## protolysis reaction HF + SiF(CH<sub>3</sub>)<sub>2</sub>(N(CH<sub>3</sub>)<sub>2</sub>) → CH<sub>4</sub> + SiF<sub>2</sub>(CH<sub>3</sub>)(N(CH<sub>3</sub>)<sub>2</sub>) in the gas phase
transition-state theory with Eckart tunneling on PBE0-D3(BJ)//ωB97X-D3(BJ) results
remark: the same calculation in ωB97M-V missed its lab check on rates
log10 of the rate constant in cm³ molecule⁻¹ s⁻¹ (100 °C, high-pressure limit): -29.8
log10 of the rate constant in cm³ molecule⁻¹ s⁻¹ (200 °C, high-pressure limit): -26.4
log10 of the rate constant in cm³ molecule⁻¹ s⁻¹ (300 °C, high-pressure limit): -24.1
log10 of the rate constant in cm³ molecule⁻¹ s⁻¹ (400 °C, high-pressure limit): -22.5

## the gas-phase ligand exchange BH2CH3 + SiH4 → BH3 + SiH3CH3
transition-state theory with Eckart tunneling on PW6B95-D3(BJ)//ωB97X-D3(BJ) results
remark: not checked against measurements
log10 of the rate constant in cm³ molecule⁻¹ s⁻¹ (100 °C, high-pressure limit): -23.1
log10 of the rate constant in cm³ molecule⁻¹ s⁻¹ (200 °C, high-pressure limit): -21.2
log10 of the rate constant in cm³ molecule⁻¹ s⁻¹ (300 °C, high-pressure limit): -19.9
log10 of the rate constant in cm³ molecule⁻¹ s⁻¹ (400 °C, high-pressure limit): -18.9

## the gas-phase ligand exchange Sc(MeCp)3 + AlCl3 → Sc(MeCp)2Cl + Al(MeCp)Cl2
transition-state theory with Eckart tunneling on r2SCAN-D4//ωB97X-D3(BJ) results
remark: not checked against measurements; in ωB97M-V at 300 °C it's limited by collisions, so only an upper bound; overstated, as the saddle lies below the reactants
log10 of the rate constant in cm³ molecule⁻¹ s⁻¹ (100 °C, high-pressure limit): -9.6
log10 of the rate constant in cm³ molecule⁻¹ s⁻¹ (200 °C, high-pressure limit): -9.6
log10 of the rate constant in cm³ molecule⁻¹ s⁻¹ (300 °C, high-pressure limit): -9.6
log10 of the rate constant in cm³ molecule⁻¹ s⁻¹ (400 °C, high-pressure limit): -9.6

## vapor-phase conversion of SnCl<sub>4</sub> to Sn((CH<sub>3</sub>)<sub>3</sub>CNH)Cl<sub>3</sub> by protonolysis with (CH<sub>3</sub>)<sub>3</sub>CNH<sub>2</sub> (byproduct HCl)
transition-state theory with Eckart tunneling on PBE0-D3(BJ)//ωB97X-D3(BJ) results
remark: the same calculation in ωB97M-V missed its lab check on rates
log10 of the rate constant in cm³ molecule⁻¹ s⁻¹ (100 °C, high-pressure limit): -19.0
log10 of the rate constant in cm³ molecule⁻¹ s⁻¹ (200 °C, high-pressure limit): -18.1
log10 of the rate constant in cm³ molecule⁻¹ s⁻¹ (300 °C, high-pressure limit): -17.5
log10 of the rate constant in cm³ molecule⁻¹ s⁻¹ (400 °C, high-pressure limit): -17.1

## gas-phase protolysis Ru(CH2CHCH2)2(cod) + CH3OH → Ru(CH2CHCH2)(CH3O)(cod) + CH3CHCH2, cod: 1,5-cyclooctadiene
transition-state theory with Eckart tunneling on ωB97M-V//ωB97X-D3(BJ) results
remark: this method missed its lab check on rates
log10 of the rate constant in cm³ molecule⁻¹ s⁻¹ (100 °C, high-pressure limit): -26.8
log10 of the rate constant in cm³ molecule⁻¹ s⁻¹ (200 °C, high-pressure limit): -24.2
log10 of the rate constant in cm³ molecule⁻¹ s⁻¹ (300 °C, high-pressure limit): -22.5
log10 of the rate constant in cm³ molecule⁻¹ s⁻¹ (400 °C, high-pressure limit): -21.3

## the gas-phase oxidative addition Ir(C2H4)(acac) + CH3CH2I → Ir(C2H4)(C2H5)(acac)I, acac: acetylacetonate
transition-state theory with Eckart tunneling on r2SCAN-D4//ωB97X-D3(BJ) results
remark: the same calculation in ωB97M-V missed its lab check on rates; overstated, as the saddle lies below the reactants; may be far slower at low pressure; backside and radical paths weren't searched
log10 of the rate constant in cm³ molecule⁻¹ s⁻¹ (100 °C, high-pressure limit): -9.7
log10 of the rate constant in cm³ molecule⁻¹ s⁻¹ (200 °C, high-pressure limit): -9.7
log10 of the rate constant in cm³ molecule⁻¹ s⁻¹ (300 °C, high-pressure limit): -10.4
log10 of the rate constant in cm³ molecule⁻¹ s⁻¹ (400 °C, high-pressure limit): -11.1

## ligand-exchange pathway from SnCl<sub>2</sub> + BBr<sub>3</sub> to SnBrCl + BBr<sub>2</sub>Cl in the gas phase
transition-state theory with Eckart tunneling on PW6B95-D3(BJ)//ωB97X-D3(BJ) results
remark: not checked against measurements; overstated, as the saddle lies below the reactants
log10 of the rate constant in cm³ molecule⁻¹ s⁻¹ (100 °C, high-pressure limit): -12.9
log10 of the rate constant in cm³ molecule⁻¹ s⁻¹ (200 °C, high-pressure limit): -13.4
log10 of the rate constant in cm³ molecule⁻¹ s⁻¹ (300 °C, high-pressure limit): -13.6
log10 of the rate constant in cm³ molecule⁻¹ s⁻¹ (400 °C, high-pressure limit): -13.8

## ligand-exchange pathway from ZnCl<sub>2</sub> + SiH(CH<sub>3</sub>)<sub>3</sub> to ZnHCl + SiCl(CH<sub>3</sub>)<sub>3</sub> in the gas phase
transition-state theory with Eckart tunneling on CCSD(T)//ωB97X-D3(BJ) results
remark: not checked against measurements; its basis overbinds saddles with such heavy atoms, so the barrier is probably too low
log10 of the rate constant in cm³ molecule⁻¹ s⁻¹ (100 °C, high-pressure limit): -24.8
log10 of the rate constant in cm³ molecule⁻¹ s⁻¹ (200 °C, high-pressure limit): -22.4
log10 of the rate constant in cm³ molecule⁻¹ s⁻¹ (300 °C, high-pressure limit): -20.8
log10 of the rate constant in cm³ molecule⁻¹ s⁻¹ (400 °C, high-pressure limit): -19.7

## gas-phase conversion of RuOF<sub>4</sub> to RuO(SiCl<sub>3</sub>)F<sub>3</sub> via silylation by SiHCl<sub>3</sub> with release of HF
transition-state theory with Eckart tunneling on ωB97M-V//ωB97X-D3(BJ) results
remark: not checked against measurements
log10 of the rate constant in cm³ molecule⁻¹ s⁻¹ (100 °C, high-pressure limit): -34.5
log10 of the rate constant in cm³ molecule⁻¹ s⁻¹ (200 °C, high-pressure limit): -30.4
log10 of the rate constant in cm³ molecule⁻¹ s⁻¹ (300 °C, high-pressure limit): -27.6
log10 of the rate constant in cm³ molecule⁻¹ s⁻¹ (400 °C, high-pressure limit): -25.7

## the gas-phase oxidative addition RhH(PF3)3 + SiH4 → RhH2(SiH3)(PF3)3
transition-state theory with Eckart tunneling on r2SCAN-D4//ωB97X-D3(BJ) results
remark: the same calculation in ωB97M-V missed its lab check on rates; a far lower saddle may exist; overstated, as the saddle lies below the reactants; may be far slower at low pressure
log10 of the rate constant in cm³ molecule⁻¹ s⁻¹ (100 °C, high-pressure limit): -9.4
log10 of the rate constant in cm³ molecule⁻¹ s⁻¹ (200 °C, high-pressure limit): -9.5
log10 of the rate constant in cm³ molecule⁻¹ s⁻¹ (300 °C, high-pressure limit): -9.8
log10 of the rate constant in cm³ molecule⁻¹ s⁻¹ (400 °C, high-pressure limit): -10.3

## the gas-phase protolysis W(NH2)F5 + NH3 → W(NH2)2F4 + HF
transition-state theory with Eckart tunneling on CCSD(T)//ωB97X-D3(BJ) (ωB97X-V for some structures) results
remark: the same calculation in ωB97M-V missed its lab check on rates; its basis overbinds saddles with such heavy atoms, so the barrier is probably too low
log10 of the rate constant in cm³ molecule⁻¹ s⁻¹ (100 °C, high-pressure limit): -22.6
log10 of the rate constant in cm³ molecule⁻¹ s⁻¹ (200 °C, high-pressure limit): -20.8
log10 of the rate constant in cm³ molecule⁻¹ s⁻¹ (300 °C, high-pressure limit): -19.6
log10 of the rate constant in cm³ molecule⁻¹ s⁻¹ (400 °C, high-pressure limit): -18.7

## the gas-phase ligand exchange InCl3 + BBr3 → InBrCl2 + BBr2Cl
transition-state theory with Eckart tunneling on r2SCAN-D4//ωB97X-D3(BJ) results
remark: not checked against measurements; overstated, as the saddle lies below the reactants
log10 of the rate constant in cm³ molecule⁻¹ s⁻¹ (100 °C, high-pressure limit): -12.1
log10 of the rate constant in cm³ molecule⁻¹ s⁻¹ (200 °C, high-pressure limit): -12.7
log10 of the rate constant in cm³ molecule⁻¹ s⁻¹ (300 °C, high-pressure limit): -13.0
log10 of the rate constant in cm³ molecule⁻¹ s⁻¹ (400 °C, high-pressure limit): -13.3